Ca-Hf co-doped wurtzite GaN with 8.33% Ca and 8.33% Hf on the cation sites (film orientation (0001), 0% biaxial strain, Ga40Ca4Hf4N48 simulation cell, one quasi-random structure) was studied in r2SCAN+rVV10, where its average Z*_Born(N) for directions perpendicular to c equals -2.70 e and its mean Z*zz of N (z ∥ c) equals -2.87 e.